DFT results

1. non-crystalline In-Ga oxide with In and Ga in a 1:2 molar ratio: DFT (r2SCAN) (remark: a learned potential made the glass; sensitive to soft modes) ionic part of the static dielectric constant 9.2